[r²SCAN+D3(BJ)-ATM] Ca₄SeSF₄ (space group C2/m) (remark: doubtful: it includes the strain energy of another functional's geometry): formation energy referenced to the P3̄m1 phases of Ca₂SF₂ and Ca₂SeF₂ = 4.110 meV per atom